First-principles data

rVV10 predicts that a two-dimensional structure of TiGaCl₆ in R3 (layer number N = 1) has a valence band maximum below the vacuum level of 5.68 eV.

rVV10 gives a sheet of Hf2S3Se in Cm (2 layers) a valence band maximum below the vacuum level of 6.13 eV.

HSE06@PBE gives a CuPt-ordered GaAlAs₂(112̄0) slab (16.0 Å thick) a valence band maximum below the vacuum level of 5.48 eV.

r²SCAN predicts that a cotunnite-type calcium hydride(0 1 0) slab (8.8 Å thick) has a valence band maximum below the vacuum level of 4.69 eV.

PBE0@PBE predicts that the (100) surface of Cs2S3 in Cmc21 (11.4 Å film) has a valence band maximum below the vacuum level of 5.32 eV.

rev-vdW-DF2 predicts that a sheet of W2MoS4Se2 in Cm (2 layers) (remark: doubtful) has a valence band maximum below the vacuum level of 5.56 eV.

r²SCAN gives a GeSi₂N₄(0 1 0) slab in P2₁/m (7.4 Å thick) a valence band maximum below the vacuum level of 6.08 eV.

PBE gives a gallium antimonide(1 1 0) slab (6.6 Å thick) a valence band maximum below the vacuum level of 4.61 eV. As measured, it has an ionisation energy of 4.76 eV (single crystal, (110) face, photoelectric threshold).

PBE predicts that a Ga₅PAs₂Sb₂(112̄0) slab in R3m (8.2 Å thick) has a valence band maximum below the vacuum level of 4.78 eV.

r2SCAN+rVV10 gives a VNbO₄(1 0 0) slab in Imm2 (8.0 Å thick) a valence band maximum below the vacuum level of 4.74 eV.

r²SCAN predicts that a SrZnNF(1 0 0) slab in P4/nmm (7.3 Å thick) has a valence band maximum below the vacuum level of 4.63 eV.

LDA predicts that a rocksalt thallium(I) iodide(1 1 0) slab (15.1 Å thick) has a valence band maximum below the vacuum level of 5.65 eV. In experiments on TlI (Cmcm), the ionisation energy is 5.6 eV (photoelectric emission).